Computed values

Sr2PtSn2 in C2/m, (010) surface, ending in Sr2PtSn2 over Sr2PtSn2
functional: r2SCAN meta-GGA
direction-averaged surface stress (tensile positive): 0.4 N/m

(10-10)-oriented hafnium tin carbide MAX phase surface, terminated by Sn (out of Hf2Sn) over 2 Hf (out of Hf2Sn) and 2 C
functional: r2SCAN meta-GGA
direction-averaged surface stress (tensile positive): 1.8 N/m

(110)-oriented orthorhombic BaCaSn3 surface in No. 64, terminated by Sn over Sn
functional: r2SCAN meta-GGA
direction-averaged surface stress (tensile positive): 0.1 N/m

(100)-oriented tetragonal AlSn2Zr5 surface in No. 140, terminated by Zr over Sn
functional: r2SCAN meta-GGA
direction-averaged surface stress (tensile positive): 1.2 N/m

(001)-oriented orthorhombic RhSiY surface in No. 62, terminated by Y over Si
functional: r2SCAN meta-GGA
direction-averaged surface stress (tensile positive): 2.0 N/m

(010)-oriented monoclinic indium vanadate surface in No. 12, terminated by 2 O (out of 6 O) over In, a half layer of V, 4 O (out of 6 O) and In2V2O4
functional: r2SCAN meta-GGA
direction-averaged surface stress (tensile positive): 1.3 N/m

(110)-oriented long-period superstructure ε-Cu3Sn surface, terminated by CuSn over 2 Cu, CuSn and 2 Cu
functional: r2SCAN meta-GGA
direction-averaged surface stress (tensile positive): 1.4 N/m

(100)-oriented orthorhombic IrSZr3 surface in No. 63, terminated by IrSZr3 over IrSZr3
functional: r2SCAN meta-GGA
direction-averaged surface stress (tensile positive): 1.6 N/m

(10-11)-oriented CaCu5-type Fe5Th surface, terminated by a half layer of Fe over Fe and ThFe2
functional: r2SCAN meta-GGA
direction-averaged surface stress (tensile positive): 0.9 N/m

(001)-oriented orthorhombic AuY surface in No. 63, terminated by AuY over AuY
functional: r2SCAN meta-GGA
direction-averaged surface stress (tensile positive): 0.9 N/m

(010)-oriented M'-type dysprosium tantalate surface, terminated by 2 O over Dy
functional: r2SCAN meta-GGA
remark: 4f levels left out
direction-averaged surface stress (tensile positive): 1.4 N/m

(10-11)-oriented trigonal Bi2CaMg2 surface in No. 164, terminated by Mg over Bi
functional: r2SCAN+rVV10
direction-averaged surface stress (tensile positive): 0.4 N/m

(210)-oriented cubic AsGa4Sb3 surface in No. 215, terminated by a half layer of SbAs over Ga
functional: r2SCAN+rVV10
direction-averaged surface stress (tensile positive): 1.1 N/m

(100)-oriented L10 AuCu surface, terminated by a half layer of Au over Cu
functional: r2SCAN meta-GGA
direction-averaged surface stress (tensile positive): 2.3 N/m

(10-10)-oriented hexagonal Ce2CoSi3 surface in No. 191, terminated by a half layer of Ce over 2 Si
functional: r2SCAN meta-GGA
direction-averaged surface stress (tensile positive): 0.5 N/m

PrRuSn in Pnma, (101) surface, ending in Pr over Sn, Pr and Ru
functional: r2SCAN meta-GGA
direction-averaged surface stress (tensile positive): 1.0 N/m